Simulation summary

Formula  Space group  Theory  Result
AgTi4Se8  F-43m, cubic  DFT-r2SCAN  mean Bader basin volume V_Bader of Ag 21.8 Å^3; mean Bader basin volume V_Bader of Ti 10.0 Å^3; mean Bader basin volume V_Bader of Se 29.8 Å^3
NaPb2BiCl8  P2/m, monoclinic  r²SCAN+rVV10  mean Bader basin volume V_Bader of Na 9.6 Å^3; mean Bader basin volume V_Bader of Pb 24.3 Å^3; mean Bader basin volume V_Bader of Bi 20.4 Å^3; mean Bader basin volume V_Bader of Cl 34.3 Å^3